Simulation summary

- initially clean Si(100)-p(2×2) with buckled dimers after adsorption of 6.8 H atoms per nm², A = 1.18 nm² per surface cell: r2SCAN+rVV10 (remark: this method missed its lab check on level shifts) E_HOMO of the slab (vs. vacuum level) -5.22 eV, CBM of the slab vs. vacuum -3.78 eV
- OH/H-terminated Si0.5Ge0.5(100) (OH on Si and H on Ge in each dimer, alternating sides of the row), etch step (*Ge)(*GeH)(*Si)Si(OH) + H2O(g) + H2O(g) → (*Ge)(*GeH)Si(OH)2 + *SiH + H2O(g) (H2O breaking the Si-Si back bond, with a second H2O as the proton's relay), Si site with initial bond lengths Si–O 1.66 Å, Si–Si 2.36 Å, Si–Ge 2.40 and 2.47 Å, cleavage of the 2.36 Å bond, 1.22 nm² surface cell: r2SCAN+rVV10 (remark: its k-points omit Γ, so the gap may be too wide; one random arrangement of the alloy) slab valence band maximum (VBM) including surface states, relative to vacuum, before reaction -4.73 eV, energy of the lowest unoccupied state of the initial slab, referenced to vacuum -3.24 eV, slab HOMO energy vs. vacuum after reaction, with any gas-phase product removed -4.56 eV
- β-Si3N4(0001) surface with 6.0 NH2 groups and 6.0 NH groups per nm², etch step (*N)SiF3 + MeOH(g) → *NH + SiF3(OCH3)(g) (MeOH breaking the last Si-N back bond; once the site has reacted with 2 HF; the site also has a dative bond), 1.50 nm² slab model: r2SCAN+rVV10 (remark: the reference surface relaxed to a lower form) slab valence band maximum (VBM) including surface states, relative to vacuum, before reaction -4.98 eV, energy of the lowest unoccupied state of the initial slab, referenced to vacuum -0.92 eV, slab HOMO energy vs. vacuum after reaction, with any gas-phase product removed -4.27 eV, slab LUMO energy vs. vacuum after reaction, with any gas-phase product removed -0.55 eV
- α-cristobalite SiO2 cut along the (101) plane and hydroxylated to 4.9 Q³ Si–OH groups per nm², etch step (*O)3Ti(OH) + HF(g) → (*O)3TiF + H2O(g) (HF replacing OH; Ti in place of the reacting Si atom), 1.63 nm² slab model: r2SCAN+rVV10 slab valence band maximum (VBM) including surface states, relative to vacuum, before reaction -8.31 eV, energy of the lowest unoccupied state of the initial slab, referenced to vacuum -3.31 eV, slab HOMO energy vs. vacuum after reaction, with any gas-phase product removed -8.25 eV, slab LUMO energy vs. vacuum after reaction, with any gas-phase product removed -3.29 eV
- amorphous Al2O3 with 7.2 OH per nm², full inhibitor layer of pyrrole (bound by pyrrole + OH* → C4H4N* + H2O), 1.11 nm² cell, 2.7 molecules per nm²: r2SCAN+rVV10 (remark: one patch of a glass that a learned potential made; sensitive to the site; the slab has a lower form; this layer may not form) absolute energy of the slab's highest occupied level (vs. vacuum) -5.52 eV, LUMO energy of the slab relative to the vacuum level -2.77 eV
- initially bare monoclinic HfO2(-111), after adsorbing 0.8 HF per nm², 1.31 nm² cell: HSE06//r2SCAN+rVV10 (remark: a rebuilt layer, which a real surface needn't reach) E_HOMO of the slab (vs. vacuum level) -7.38 eV, CBM of the slab vs. vacuum -1.76 eV
- hydroxylated bixbyite In2O3(111), with 3.4 bridging OH per nm², A = 1.78 nm² per surface cell: r2SCAN+rVV10 E_HOMO of the slab (vs. vacuum level) -5.77 eV, CBM of the slab vs. vacuum -4.00 eV
- hydroxylated m-ZrO2(-111) with 4.5 bridging OH/nm², inhibitor layer of butanal (bound by butanal + H* → C4H9O*), 1.33 nm² surface unit cell, packing density 0.8 molecules/nm²: r2SCAN+rVV10 absolute energy of the slab's highest occupied level (vs. vacuum) -6.25 eV, LUMO energy of the slab relative to the vacuum level -1.98 eV
- H-terminated Ge(111) (one H per top Ge atom) with 4.8 H per nm² replaced by I, A = 1.25 nm² per surface cell: r2SCAN+rVV10 (remark: this method missed its lab check on level shifts) E_HOMO of the slab (vs. vacuum level) -5.16 eV, CBM of the slab vs. vacuum -4.50 eV
- clean Si(001)-2×1, with its top layer of Sb, reaction Ga (adatom) + Sb (top layer) → Ga (top layer) + Sb (adatom) (incorporation of an adatom), 2.36 nm² cell: r2SCAN+rVV10 (remark: its k-points omit Γ, so the gap may be too wide) highest occupied level of the slab (with Ga as an adatom, relative to vacuum) -4.86 eV, lowest unoccupied level of the slab (with Ga as an adatom, relative to vacuum) -4.18 eV, highest occupied level of the slab (with Ga in the top layer, and the Sb atom that it displaced as an adatom nearby, relative to vacuum) -5.36 eV, lowest unoccupied level of the slab (with Ga in the top layer, and the Sb atom that it displaced as an adatom nearby, relative to vacuum) -4.38 eV
- 4H-SiC(000-1) with a single hydrogen atom chemisorbed on each first-layer C atom, etch step (*Si)3CH + H2O(g) → (*Si)3C(OH) + H2(g) (H2O replacing H), 0.98 nm² slab model: r2SCAN+rVV10 (remark: on the hexagonally stacked one of this polytype's two terraces) slab HOMO energy vs. vacuum after reaction, with any gas-phase product removed -4.31 eV, slab LUMO energy vs. vacuum after reaction, with any gas-phase product removed -1.44 eV, shift in the out-of-plane dipole per cell relative to the pre-step surface (positive toward vacuum, after reaction and loss of any volatile product) -0.14 e Å
- clean rutile GeO2(110) surface, A = 1.43 nm² per surface cell: HSE06-D3(BJ)//r2SCAN+rVV10 (remark: sensitive to the slab's thickness) E_HOMO of the slab (vs. vacuum level) -9.14 eV, CBM of the slab vs. vacuum -5.64 eV
- hydroxylated wurtzite ZnO(0001) with 5.6 bridging OH per nm², plus 1.8 HCl per nm² adsorbed on it, A = 1.08 nm² per surface cell: r2SCAN+rVV10 (remark: a rebuilt layer, which a real surface needn't reach; the polar slab has an unscreened field) E_HOMO of the slab (vs. vacuum level) -5.70 eV, CBM of the slab vs. vacuum -4.02 eV
- hydroxylated MgO(111), with 13.1 bridging OH per nm², etch step *Mg + *OH + HBr(g) → *Mg-Br + H2O(g) (HBr turning OH into H2O), 0.91 nm² slab model: r2SCAN+rVV10 slab valence band maximum (VBM) including surface states, relative to vacuum, before reaction -3.82 eV, energy of the lowest unoccupied state of the initial slab, referenced to vacuum -0.59 eV, slab HOMO energy vs. vacuum after reaction, with any gas-phase product removed -5.20 eV, slab LUMO energy vs. vacuum after reaction, with any gas-phase product removed -1.94 eV